Calculated properties

## monoclinic Sr2AgAl (C2)
rMS-RPBEl results
DOS near E_F (about ±0.4 eV): 0.762 states/eV per atom

## CuTi2SbP2 (Pmm2)
WC results
DOS near E_F (about ±0.4 eV): 0.689 states/eV per atom

## Hf2ZrTi3N6 (C2/m)
rev-vdW-DF2 results
DOS near E_F (about ±0.4 eV): 0.399 states/eV per atom

## Ti2TaMoNb2C6 (C2), -0.5% biaxial strain in the (001) plane
r²SCAN+rVV10+SOC results
DOS near E_F (about ±0.4 eV): 0.320 states/eV per atom
ΔE vs. the undeformed cell: 1.067 meV atom⁻¹
mean in-plane normal stress in the tension-positive convention: -3.253 GPa

## TaVIr6Al4 (I4/mmm), -1.2% uniaxial strain along [001]
DFT-r2SCAN results
DOS near E_F (about ±0.4 eV): 0.359 states/eV per atom
ΔE vs. the undeformed cell: 1.813 meV atom⁻¹
uniaxial tensile stress (negative in compression): -3.346 GPa

## tetragonal Ti3Mo3C4N2 (P4mm), with the lattice vectors of Ti3Ta3C4N2
DFT (LDA) results
DOS near E_F (about ±0.4 eV): 0.512 states/eV per atom

## W8AlB3 (P422)
DFT-r2SCAN results
DOS near E_F (about ±0.4 eV): 0.538 states/eV per atom
maximum zone-centre vibrational frequency of the computational cell: 587.2 cm^-1

## monoclinic PtPd4Bi (C2/m)
DFT-PBEsol results
DOS near E_F (about ±0.4 eV): 0.761 states/eV per atom

## TiB (P21/m)
DFT-r2SCAN results
DOS near E_F (about ±0.4 eV): 0.516 states/eV per atom
maximum zone-centre vibrational frequency of the computational cell: 748.1 cm^-1

## orthorhombic BaCdCu2O4 (Cmmm)
LDA+U results
DOS near E_F (about ±0.4 eV): 0.327 states/eV per atom

## orthorhombic IrSi (Pnma), with the lattice vectors of NiSi
DFT-r2SCAN results
DOS near E_F (about ±0.4 eV): 0.436 states/eV per atom

## tetragonal InCoCu2Sn8 (I4/mmm)
HSE12s results
DOS near E_F (about ±0.4 eV): 0.451 states/eV per atom

## Sc6TeSe12 (R-3)
rev-vdW-DF2 results
DOS near E_F (about ±0.4 eV): 0.241 states/eV per atom

## Ir2PbGe (P-6m2)
WC results
remark: doubtful
DOS near E_F (about ±0.4 eV): 0.439 states/eV per atom

## tetragonal Y3ZnIn2 (P4/mmm)
DFT (LDA) results
DOS near E_F (about ±0.4 eV): 0.653 states/eV per atom

## Cu2ZnSnS2TeSe (Cm)
DFT-PBEsol results
DOS near E_F (about ±0.4 eV): 0.149 states/eV per atom
arithmetic mean of the Voigt and Reuss shear moduli: 26.23 GPa
Hill-averaged Young's modulus: 69.73 GPa
maximum zone-centre vibrational frequency of the computational cell: 296.1 cm^-1
E_mix (ref. Cu2ZnSnS2Se2 and Cu2ZnSnS2Te2, both Fmm2): 1.944 meV atom⁻¹
VRH Poisson's ratio: 0.329

## YCoSi (P4/nmm)
DFT-PBEsol results
DOS near E_F (about ±0.4 eV): 0.861 states/eV per atom
electron spin polarization in an energy window around E_F: 3.78 %
maximum spin magnetic moment on a single atom: 0.047 μ_B

## TiMoCN (P31m), on the lattice of HfMoCN
r²SCAN+SOC results
DOS near E_F (about ±0.4 eV): 0.469 states/eV per atom

## orthorhombic ZrAgIn (Cmcm)
SG4 results
DOS near E_F (about ±0.4 eV): 0.664 states/eV per atom

## ScTa2Fe3 (P4/mmm)
DFT-HSE06 results
DOS near E_F (about ±0.4 eV): 0.684 states/eV per atom
electron spin polarization in an energy window around E_F: -21.01 %
maximum spin magnetic moment on a single atom: 2.960 μ_B

## tetragonal LaRh2PdB (P4/mmm)
DFT-r2SCAN results
DOS near E_F (about ±0.4 eV): 0.219 states/eV per atom
maximum zone-centre vibrational frequency of the computational cell: 575.8 cm^-1

## monoclinic La3YLu2Se3S3 (Cm)
DFT-PBEsol results
DOS near E_F (about ±0.4 eV): 0.456 states/eV per atom

## Mg2LaCuP3 (P63/mmc)
WC results
DOS near E_F (about ±0.4 eV): 0.386 states/eV per atom

## trigonal Sn2GeSi9 (P3m1), uniaxial strain ∥ [0001]: +2.4%, transverse dimensions constant
DFT-r2SCAN results
DOS near E_F (about ±0.4 eV): 0.114 states/eV per atom
ΔE vs. the undeformed cell: 7.454 meV atom⁻¹
uniaxial tensile stress (negative in compression): 4.275 GPa

## hexagonal SrPt2Al9 (P6/mmm)
DFT-PBEsol results
DOS near E_F (about ±0.4 eV): 0.380 states/eV per atom
arithmetic mean of the Voigt and Reuss shear moduli: 40.26 GPa
Hill-averaged Young's modulus: 104.6 GPa
c11: 156.3 GPa
c12: 89.03 GPa
c13: 48.44 GPa

## monoclinic NbWMoS6 (Cm)
r²SCAN+D3(BJ) results
DOS near E_F (about ±0.4 eV): 0.292 states/eV per atom
maximum zone-centre vibrational frequency of the computational cell: 418.3 cm^-1
E_mix (ref. W2MoS6 and Nb2MoS6, both Cm): 3.324 meV atom⁻¹

## tetragonal CaMgInZn3 (I4/mmm)
r²SCAN+SOC results
remark: doubtful
DOS near E_F (about ±0.4 eV): 0.283 states/eV per atom

## La2ZnHg5Si2 (Amm2)
DFT-HSE06 results
DOS near E_F (about ±0.4 eV): 0.240 states/eV per atom
E_mix (ref. LaZn3Si and LaHg3Si, both I4mm): -8.793 meV atom⁻¹

## trigonal Pt9CdIn2 (P-3m1)
MS-PBEl results
DOS near E_F (about ±0.4 eV): 0.698 states/eV per atom
E_mix (ref. Pt3In and Pt3Cd, both Pm-3m): -1.154 meV atom⁻¹

## rhombohedral In2Al5As4Bi3 (R3m), with the lattice vectors of In2Al5As4Sb3
DFT (LDA) results
DOS near E_F (about ±0.4 eV): 0.081 states/eV per atom

## CaFeCoSi2 (I-4m2)
BEEF-vdW results
DOS near E_F (about ±0.4 eV): 0.668 states/eV per atom
maximum zone-centre vibrational frequency of the computational cell: 405.5 cm^-1
E_mix (ref. CaFe2Si2 and CaCo2Si2, both I4/mmm): -7.775 meV atom⁻¹

## orthorhombic HfWSi (Pnma)
HISS results
DOS near E_F (about ±0.4 eV): 0.292 states/eV per atom